Computed values

Task: estimate the the study of adsorption in HSE06 (starting from r2SCAN's structures) result for B2 PdCu(110) in Pm3̄m, #221.
Answer: hybrid-DFT (HSE06) adsorption energy for *H -0.65 eV, HSE06 adsorption energy of CO -1.636 eV and HSE06 adsorption energy difference E_ads(H) − E_ads(CO) 0.99 eV